DFT results

When Sn2Pb6Se5TeS2 [Pm] is calculated with GGA-PBEsol, the average nearest-neighbor distance around Te (CN = 6) is 3.114 Å and the average nearest-neighbor distance around S (CN = 6) is 2.996 Å.